BiRhTe (P2_13)
functional: Boltzmann equation in r²SCAN
share of the lattice thermal conductivity that is tunnelling between modes at 300 K by the Boltzmann equation in r2SCAN: 0.72 %
ratio of the best direction's lattice thermal conductivity to the worst's at 300 K by the Boltzmann equation in r2SCAN: 1.00
lattice thermal conductivity in its worst direction at 300 K by the Boltzmann equation in r2SCAN: 9.60 W/(m K)
mean width of the phonons, as a share of their frequency, at 300 K by the Boltzmann equation in r2SCAN: 0.39 %
mean lattice thermal conductivity at 300 K by the Boltzmann equation in r2SCAN: 9.60 W/(m K)

Bi3ScS6 (R-3)
functional: Boltzmann equation in r²SCAN
share of the lattice thermal conductivity that is tunnelling between modes at 300 K by the Boltzmann equation in r2SCAN: 28.36 %
ratio of the lattice thermal conductivity in r2SCAN at 300 K in the best direction to that in the worst: 1.11
lattice thermal conductivity in r2SCAN at 300 K in the worst direction: 1.08 W/(m K)
mean width of the phonons, as a share of their frequency, in r2SCAN at 300 K: 6.0 %
mean lattice thermal conductivity at 300 K by the Boltzmann equation in r2SCAN: 1.16 W/(m K)

Sr2Ga2O5 (Pbca)
functional: Boltzmann equation in r²SCAN
share of the lattice thermal conductivity that is tunnelling between modes at 300 K by the Boltzmann equation in r2SCAN: 24.04 %
mean width of the phonons, as a share of their frequency, at 300 K by the Boltzmann equation in r2SCAN: 3.12 %

Y6WO12 (R-3)
functional: Boltzmann equation in r²SCAN
share of the lattice thermal conductivity that is tunnelling between modes at 300 K by the Boltzmann equation in r2SCAN: 11.86 %
ratio of the best direction's lattice thermal conductivity to the worst's at 300 K by the Boltzmann equation in r2SCAN: 1.33
lattice thermal conductivity in r2SCAN at 300 K in the worst direction: 4.06 W/(m K)
mean width of the phonons, as a share of their frequency, at 300 K by the Boltzmann equation in r2SCAN: 2.47 %
mean lattice thermal conductivity at 300 K by the Boltzmann equation in r2SCAN: 4.51 W/(m K)

ordered Mg0.8Cd0.2Se (R3m)
functional: Boltzmann equation in r²SCAN+rVV10
share of the lattice thermal conductivity that is tunnelling between modes at 300 K by the Boltzmann equation in r2SCAN: 1.08 %
ratio of the best direction's lattice thermal conductivity to the worst's at 300 K by the Boltzmann equation in r2SCAN: 2.36
lattice thermal conductivity in its worst direction at 300 K by the Boltzmann equation in r2SCAN: 4.40 W/(m K)
mean width of the phonons, as a share of their frequency, at 300 K by the Boltzmann equation in r2SCAN: 0.97 %
mean lattice thermal conductivity at 300 K by the Boltzmann equation in r2SCAN: 8.40 W/(m K)
mean lattice thermal conductivity in r2SCAN with dispersion forces at 300 K in grains of 20 nm: 2.66 W/(m K)

LiNbO3-type zinc metastannate
functional: Boltzmann equation in r²SCAN
share of the lattice thermal conductivity that is tunnelling between modes at 300 K by the Boltzmann equation in r2SCAN: 5.00 %
ratio of the best direction's lattice thermal conductivity to the worst's at 300 K by the Boltzmann equation in r2SCAN: 1.15
lattice thermal conductivity in r2SCAN at 300 K in the worst direction: 7.69 W/(m K)
mean width of the phonons, as a share of their frequency, at 300 K by the Boltzmann equation in r2SCAN: 2.30 %
mean lattice thermal conductivity at 300 K by the Boltzmann equation in r2SCAN: 8.07 W/(m K)

Sr2CdP2 (Cmc2_1)
functional: Boltzmann equation in r²SCAN+rVV10
share of the lattice thermal conductivity that is tunnelling between modes at 300 K by the Boltzmann equation in r2SCAN: 3.84 %
ratio of the best direction's lattice thermal conductivity to the worst's at 300 K by the Boltzmann equation in r2SCAN: 1.94
lattice thermal conductivity in its worst direction at 300 K by the Boltzmann equation in r2SCAN: 1.96 W/(m K)
mean width of the phonons, as a share of their frequency, at 300 K by the Boltzmann equation in r2SCAN: 1.50 %
mean lattice thermal conductivity in r2SCAN with dispersion forces at 300 K: 2.8 W/(m K)

RuIr2Te6 (C2/m)
functional: Boltzmann equation in r²SCAN
share of the lattice thermal conductivity that is tunnelling between modes at 300 K by the Boltzmann equation in r2SCAN: 0.60 %
mean width of the phonons, as a share of their frequency, in r2SCAN at 300 K: 0.3 %